Simulation summary

Formula & Space group & System & Method & Remark & Energy of formation [eV] \\
\hline
La3AgGeS7 & P6_3 & neutral Ag antisite on the S site (AgS) (site 2 of 3), relative to the pure elements, supercell of 24 atoms & rSCAN & doubtful: it includes the strain energy of another functional's geometry & 4.36 \\
CdI2-type MgCl2 & - & neutral Mg vacancy (VMg), (0001) biaxial strain ε = +1%, 27-atom cell, Mg-rich limit & PBEsol+D3(BJ) & doubtful: it includes the strain energy of another functional's geometry & 8.12 \\
cobalt nickel silicide CoNi4Si10 & Immm & neutral Si vacancy (VSi) (next to 4 Ni), relative to the pure elements, supercell of 30 atoms & DFT-r2SCAN & doubtful: it includes the strain energy of another functional's geometry & 1.18 \\
LaGaSc2O6 & R3 & neutral O interstitial, 40-atom cell, from the pure elements & BLYP & doubtful: it includes the strain energy of another functional's geometry & 1.34 \\
WMo3SeTe7 & P3m1 & neutral W antisite on the Mo site (WMo) (site 3 of 3), relative to the pure elements, supercell of 36 atoms & DFT-PBE & doubtful: it includes the strain energy of another functional's geometry & 0.50 \\
TiNbAl6 & C2/m & neutral H interstitial, 24-atom cell, from the pure elements & SevenNet-0 (machine-learned potential) & - & 0.51 \\
Ti3NbCN3 & R3m & neutral Ti vacancy (site 3 of 3), 32-atom cell, from the pure elements & PET-OMAD-S (machine-learned potential) & - & 4.02 \\
Cu2AlGaS4 & I-4 & neutral Al-on-Ga antisite, 32-atom cell, from the pure elements & PBE+D3(BJ) & doubtful: it includes the strain energy of another functional's geometry & -0.88 \\
ordered PtSe1.5Te0.5 & - & neutral Te vacancy (VTe) in a sheet, relative to the pure elements, supercell of 24 atoms & DFT-PBEsol & doubtful: it includes the strain energy of another functional's geometry & 1.91 \\
gallium aluminum arsenide Ga2AlAs3 & P1 & neutral As antisite on the Al site (AsAl) (site 2 of 2), relative to the pure elements, supercell of 24 atoms & DFT (LDA) & doubtful & 2.36 \\
lead titanium tin oxide Pb2TiSnO6 & Amm2 & neutral O vacancy (VO) (site 4 of 5), relative to the pure elements, supercell of 30 atoms & MS2 & doubtful: it includes the strain energy of another functional's geometry & 3.70 \\
alpha-Ga2O3 & R-3c & neutral Ga vacancy, 40-atom cell, Ga-rich & PET-OMat-S (machine-learned potential) & - & 8.56 \\
gallium aluminum nitride GaAl2N3 & P3m1 & neutral N vacancy (VN) (site 1 of 6), relative to the pure elements, supercell of 48 atoms & DFT-PBE & - & 3.62 \\
In2Al2As3P & Fmm2 & neutral P vacancy (VP), relative to the pure elements, supercell of 40 atoms & PBE+D3 & doubtful: it includes the strain energy of another functional's geometry & 3.17 \\
Nb3CN2 & P-6m2 & neutral N vacancy (VN), relative to the pure elements, supercell of 24 atoms & DFT (LDA) & doubtful: it includes the strain energy of another functional's geometry & 4.38 \\
silver copper oxide AgCuO & Cmme & neutral Cu antisite on the Ag site (CuAg), relative to the pure elements, supercell of 24 atoms & PET-OMat-S (machine-learned potential) & - & -0.30 \\